DFT results

Task: estimate the SevenNet-0 (machine-learned potential) result for monoclinic Ga₂Ge₂O₇ (space group C2/m, #12).
Answer: bulk elastic modulus 152 GPa

Q: What does PET-OMAD-S (machine-learned potential) give for tetragonal Hf₂ZnIn (space group P4/mmm, #123)?
A: The bulk elastic modulus is 106 GPa.

Task: estimate the PET-OMat-S (machine-learned potential) result for monoclinic Nb₄Pd₉Pt₃ (space group Cm, #8).
Answer: bulk elastic modulus 211 GPa

Task: estimate the MACE-MPA-0+D3(BJ) (machine-learned potential) result for triclinic CdGa₂Se₂Te₂ (space group P1, #1).
Answer: bulk elastic modulus 36 GPa

Task: estimate the SevenNet-0 (machine-learned potential) result for orthorhombic CuAg₆Pd₅Sn₄ (space group Fmm2, #42).
Answer: bulk elastic modulus 101 GPa

Q: What does PET-OMAD-S (machine-learned potential) give for tetragonal Cs₂CuBrCl₆ (space group I4/mmm, #139)?
A: The bulk elastic modulus is 15 GPa.

Task: estimate the PBEsol result for monoclinic Ag₇AuGe₂Sb (space group Cm, #8).
Answer: bulk elastic modulus 106 GPa

Task: estimate the PET-OMAD-S (machine-learned potential) result for orthorhombic Pd₈Ga₂Ge (space group Immm, #71).
Answer: bulk elastic modulus 164 GPa